- SiCl adsorbate on the Si/Ti-terminated Ti$_5$Si$_3$(0001) facet: rev-vdW-DF2 (remark: the program warned about an electronic state) Bader charge on the adsorbate (net) -0.76 e, adsorption-induced work function change at a coverage of one adsorbate per 1.44 nm² 0.06 eV, upper end of the adsorbate's harmonic vibrational spectrum 447 cm-1
- CH$_3$OH adsorbate on Rh(111): rev-vdW-DF2 (remark: this method missed its lab check on binding energies) adsorption free energy in the harmonic approximation at 200 °C and 10 Pa 0.52 eV, adsorption free energy in the harmonic approximation at 300 °C and 10 Pa 0.75 eV, adsorption free energy in the harmonic approximation at 400 °C and 10 Pa 0.97 eV
- the gas-phase dissociative electron attachment e⁻ + SiMe(NCO) → SiMe⁻ + NCO: B2GP-PLYP-D3(BJ)//ωB97X-D3(BJ) (remark: not checked against measurements) minimum energy thermochemically required for the reaction at 0 K 4.16 eV
- Si$_{32}$P$_4$O$_{74}$ supercell representing PSG with Si/P = 8, one CO molecule, at one cell's bottleneck, in a ring of 8 Si and 8 O atoms, centred 1.76 Å from the nearest atom of the undisturbed glass, closest contact C to O 2.41 Å: rev-vdW-DF2 on r²SCAN+rVV10 geometries (remark: not checked against measurements; the glass is a bond-switching model) percolation barrier for permeation through the glass, measured from the free gas 1.03 eV, migration energy E$_m$ (deepest site to the peak of the lowest-barrier path across the glass) 1.28 eV
- Si–Si bond-breaking reaction between water and Si(SiH$_3$)(SnH$_3$)(OH)-SiH$_3$ (a cluster representing SiGeSn) under aqueous conditions, 3 further explicit waters, in pure water, direct path with no adduct: LC-ωPBE-D3(BJ)/SMD//B3LYP-D4 (remark: this method missed its lab check; the change with temperature is unreliable) log10 of the per-bond transition state theory rate in s⁻¹ at 80 °C in pure H2O -7.7, log10 of the per-bond transition state theory rate in s⁻¹ at 160 °C in pure H2O -5.5
- α-gallium mononitride, substitutional Ir on the Ga site, charge +2, no free-carrier scattering, 1e20 defects/cm³: HSE06 (partly with r²SCAN force constants) + T-matrix and Boltzmann transport (remark: the same calculation in r2SCAN missed its lab check on dopants that give free carriers; the defect's scattering is probably a little low; from a small supercell, whose images affect the defect strongly) mean phonon relaxation rate due to defect scattering at 1 THz 0.21 ns⁻¹, mean phonon relaxation rate due to defect scattering at 1.5 THz 1.7 ns⁻¹, mean phonon relaxation rate due to defect scattering at 2 THz 13 ns⁻¹, mean phonon relaxation rate due to defect scattering at 3 THz 200 ns⁻¹, mean phonon relaxation rate due to defect scattering at 4 THz 52 ns⁻¹, mean phonon relaxation rate due to defect scattering at 6 THz 64 ns⁻¹
- ligand-exchange pathway from Zn(CH3)2 + AlCl3 to Zn(CH3)Cl + Al(CH3)Cl2 in the gas phase: ωB97X-D3(BJ) Zn-Cl distance (new bond, first product) 2.11 Å, Mayer bond order between the newly bonded Zn and Cl atoms in the first product 1.02, Hirshfeld charge q(Zn) in the first product 0.51 e, length of the newly formed Al–C bond in the second product 1.93 Å, second-product Mayer bond order for the newly created Al–C bond 1.13, Hirshfeld charge of the aluminum atom in the second product 0.56 e
- W(110) with a terrace F density of 0.9 per nm², etch step *WF4 + *F → WF5(g) (the W is an adatom, and takes F from the terrace), 1.13 nm² cell: r²SCAN+rVV10 (remark: not checked against measurements; the open-shell product is less sure) ΔE to the separated products 4.92 eV, product desorption energy 4.24 eV, product desorption energy, starting from its lowest-energy adsorption mode found 4.32 eV